Simulation summary

4H-silicon carbide [#186], complex formed by an interstitial O atom and an interstitial H atom (O$_\text{i}$–H$_\text{i}$), 4H, q = +1, Cs symmetry by RPBE at r2SCAN's lattice → H–C bond length at the defect 1.100 Å, O–C bond length at the defect 1.421 Å
cubic carbon [#227], complex formed by an interstitial H atom and substitutional N (H$_\text{i}$–N$_\text{C}$), trigonal C_3v center, charge q = 0 by r2SCAN → H–C bond length at the defect 1.037 Å, N–H bond length at the defect 1.296 Å, net μ$_{spin}$ 0 μB